When MnPtCo2 in Pmmm is calculated with HSE06, the DOS within ~0.4 eV of EF is 0.400 states/eV per atom and the largest atomic spin magnetic moment is 3.881 μ_B.
We ran WC on Os2PO5 in I41/amd and found that its DOS within ~0.4 eV of EF is 0.120 states/eV per atom.
When Mo2W6V3 in C2/m is calculated with r2SCAN+rVV10, the DOS within ~0.4 eV of EF is 0.488 states/eV per atom.
When WN (tungsten mononitride) in Pnma is calculated with WC, the DOS within ~0.4 eV of EF is 0.406 states/eV per atom.
When Ga10NiLa2 in I4/mmm (+2% biaxial strain parallel to (100)) is calculated with PBEsol, the DOS within ~0.4 eV of EF is 0.284 states/eV per atom and the mean biaxial stress (tension positive) is 2.260 GPa.
When InTi4NiSe8 in F-43m (on the lattice of InCr4NiSe8) is calculated with PBEsol, the DOS within ~0.4 eV of EF is 0.613 states/eV per atom, the electron spin polarization in an energy window around EF is 23.72 %, the isotropic shear modulus μ (Hill approximation) is 27.50 GPa, the VRH Young's modulus is 75.75 GPa, the c11 is 130.7 GPa and the c12 is 89.14 GPa.
We ran r2SCAN on ZrSc4O in C2/c (+4.5% [100] uniaxial strain, lateral dimensions fixed) and found that its DOS within ~0.4 eV of EF is 1.111 states/eV per atom, its strain energy per atom is 17.36 meV/atom and its uniaxial stress (tension positive) is 6.045 GPa.
We ran HSE06 on SnSb in Pmna and found that its DOS within ~0.4 eV of EF is 0.419 states/eV per atom.
We ran r2SCAN on Al6Co in R-3m (non-spin-polarized) and found that its DOS within ~0.4 eV of EF is 0.479 states/eV per atom.
We ran r2SCAN on Ag4V in C2/m and found that its DOS within ~0.4 eV of EF is 0.466 states/eV per atom, its highest Γ-point phonon frequency of the simulation cell is 194.4 cm⁻¹ and its largest atomic spin magnetic moment is 2.735 μ_B.
We ran PBEsol on CuZn3Hg2Mg2S8 in Pm and found that its DOS within ~0.4 eV of EF is 0.292 states/eV per atom.
When VSeTe in P-3m1 is calculated with HSE06+D3(BJ), the DOS within ~0.4 eV of EF is 0.162 states/eV per atom, the electron spin polarization in an energy window around EF is 0.37 % and the largest atomic spin magnetic moment is 1.444 μ_B.
When Fe6W2SiGe3 in I4mm (+1.2% biaxial strain parallel to (001)) is calculated with MVS, the DOS within ~0.4 eV of EF is 0.645 states/eV per atom.
When B1-MoN in Fm-3m is calculated with r2SCAN, the DOS within ~0.4 eV of EF is 0.838 states/eV per atom.
When LaAuZn in Pnma is calculated with AM05, the DOS within ~0.4 eV of EF is 0.710 states/eV per atom.
We ran PBEsol on TiTa2Ge3C6 in P3m1 (cell parameters taken from Ta2TiSi3C6) and found that its DOS within ~0.4 eV of EF is 0.299 states/eV per atom.
When AlRuCo7Ta3 in P3m1 is calculated with PBEsol, the DOS within ~0.4 eV of EF is 1.124 states/eV per atom, the electron spin polarization in an energy window around EF is -7.95 % and the largest atomic spin magnetic moment is 0.343 μ_B.
When Ga12AuPtSr2 in I4/mmm (+1% biaxial strain parallel to (100)) is calculated with r2SCAN+SOC, the DOS within ~0.4 eV of EF is 0.270 states/eV per atom.
When RhN2 (rhodium dinitride) in Pnnm is calculated with SCAN+rVV10, the DOS within ~0.4 eV of EF is 0.458 states/eV per atom.
When CdPu3 in P4mm is calculated with rMS-RPBEl, the DOS within ~0.4 eV of EF is 2.478 states/eV per atom and the largest atomic spin magnetic moment is 4.365 μ_B.
We ran HSE06 on Mn4BC in P4/mbm and found that its DOS within ~0.4 eV of EF is 0.628 states/eV per atom.
When Al2FeSc in Cmcm (magnetic ordering: ferromagnetic) is calculated with PBEsol, the DOS within ~0.4 eV of EF is 0.917 states/eV per atom and the largest atomic spin magnetic moment is 0.001 μ_B.
When WPtGe in Pnma (on the lattice of TiPtGe) is calculated with HSE03+SOC, the DOS within ~0.4 eV of EF is 0.391 states/eV per atom.
When Mo13Nb3 in Amm2 is calculated with GAM, the DOS within ~0.4 eV of EF is 0.547 states/eV per atom.